r2SCAN+rVV10 run on rhombohedral InSnTe (space group R-3m, no. 166) finished: MFP below which phonons contribute 50% of κ_lat at 300 K (r²SCAN, BTE) = 79.4 nm, relative weight of four-phonon processes in the scattering of heat-conducting phonons at 300 K (r2SCAN Boltzmann transport) = 15.8 %
G0W0 with the Bethe-Salpeter equation (from r2SCAN) run on CaTi2O5 (space group Cmcm) finished: theoretical E_g^opt (G0W0+BSE) = 3.82 eV, lowest zero-momentum exciton energy E_X (G0W0/BSE) = 3.89 eV, theoretical excitonic binding energy entering the optical bandgap = 0.55 eV
HSE06 hybrid DFT run on rhombohedral LuSc(BO3)2 (space group R-3, no. 148) finished: lattice contribution to the a-axis thermal conductivity at 300 K (HSE06 + BTE) = 10.23 W/m-K, lattice thermal conductivity along the b axis at 300 K from the Boltzmann transport equation with HSE06 = 10.23 W/m-K, phonon thermal conductivity along c at 300 K from Boltzmann transport calculations with the HSE06 hybrid functional = 8.30 W/m-K, phonon mean-free-path at a normalised accumulated thermal conductivity of 0.5 at 300 K (Peierls–Boltzmann equation, HSE06) = 66.3 nm, directionally averaged lattice thermal conductivity κ_L of the isotopically pure crystal at 300 K from the HSE06 phonon BTE = 9.73 W/m-K, HSE06-BTE ratio of four-phonon to total scattering for heat-conducting modes at T = 300 K = 4.7 %
DFT (PBEsol) run on VPd6Al (space group P4/mmm) finished: incompressibility = 205 GPa
r2SCAN+rVV10 run on tetragonal YCd4 (space group I4/m, no. 87) finished: formation energy per atom = -0.20 eV atom⁻¹
AMSET (on r2SCAN's bands) run on orthorhombic Zr3WN6 (space group Cmc21, no. 36) finished: electron mobility in the photodiode = 54.9 cm2/V·s, mobility μ_p of holes in the photodiode material = 20.3 cm2/V·s
HSE06 hybrid DFT run on rhombohedral RbLi6NbO6 (space group R-3m, no. 166) finished: mean atomic volume = 10.1 Å3/atom
r2SCAN meta-GGA run on orthorhombic Pd2PtCu (space group Cmmm, no. 65), (100) surface plane finished: vacuum work function = 4.86 eV
r2SCAN, from the optical spectrum run on cubic TiW3 (space group Fm-3m, no. 225) finished: plasma frequency ω_p of the free electrons = 7.42 eV
r2SCAN meta-GGA run on antiperovskite Sc3PbB finished: mass density = 5.75 g/cm3, decomposition energy ΔE_d (compound minus competing phases) = -38 meV per atom, cohesive energy per atom = 4.85 eV atom⁻¹, density of states at the Fermi level = 0.22 per eV per atom
Boltzmann equation in r2SCAN run on orthorhombic Ca3Sn2O7 (space group Cmc21, no. 36) finished: fractional contribution of intermode tunnelling to κ_ph at T = 300 K from the phonon Boltzmann equation in r2SCAN = 13.46 %, r2SCAN Boltzmann-transport lattice thermal conductivity anisotropy (highest/lowest direction) at 300 K = 1.29, minimum over directions of the lattice thermal conductivity κ_l at 300 K from r2SCAN Boltzmann transport = 4.11 W/m-K, r2SCAN BTE mode-averaged phonon linewidth normalized by frequency at 300 K = 1.99 %, directionally averaged lattice thermal conductivity κ_L at 300 K from the r2SCAN phonon BTE = 4.76 W/m-K
HSE06 hybrid DFT run on orthorhombic CdAlSbS (space group Pmn21, no. 31) finished: electron Fermi-surface complexity factor calculated with the HSE06 hybrid functional = 1, m_e* (HSE06, lightest direction) = 0.14 m₀, m_e* (HSE06, heaviest direction) = 0.17 m₀, smallest HSE06-calculated vertical energy difference between the electron band and the next band near the CB edge = 0.74 eV, assured electron complexity factor (HSE06) = 1, assured m*_DOS,e (HSE06) = 0.15 m₀